First-principles data

(CO2)(Cl2O) (space group Amm2, orthorhombic) by optB86b-vdW => formation energy from the elements -0.61 eV atom⁻¹
MgAlSiN3 (space group Cc, monoclinic) by r²SCAN => formation energy from the elements -1.46 eV atom⁻¹
lithium beryllium oxide (Li2Be2O3) (space group C2/m, monoclinic) by r²SCAN => formation energy from the elements -2.52 eV atom⁻¹
strontium lanthanum chromium sulfide (SrLaCrS4) (space group I4mm, tetragonal) by r²SCAN+rVV10 => formation energy from the elements -1.93 eV atom⁻¹
Li4Ni3Zn3 (space group R3m) by r²SCAN => formation energy from the elements -0.12 eV atom⁻¹
PtTeSe (space group P3m1) by r²SCAN+rVV10 => formation energy from the elements -0.42 eV atom⁻¹
sodium chloride (NaCl3) (space group R-3m, rhombohedral) by r²SCAN+rVV10 => formation energy from the elements -1.10 eV atom⁻¹
potassium barium palladium hydride (KBaPdH3) (space group P63/mmc, hexagonal) by GGA-PBE => formation energy from the elements -0.37 eV atom⁻¹
intermetallic Ba2PtBi2 (space group Immm, orthorhombic) by GGA-PBEsol => formation energy from the elements -0.79 eV atom⁻¹
intermetallic Pd3Zn4 (space group Immm, orthorhombic) by r²SCAN+rVV10 => formation energy from the elements -0.52 eV atom⁻¹
GeBrCl4 (space group P-3) by r²SCAN+rVV10 => formation energy from the elements -0.90 eV atom⁻¹
Na3LuSb2F12 (space group Pc, monoclinic) by r²SCAN => formation energy from the elements -3.07 eV atom⁻¹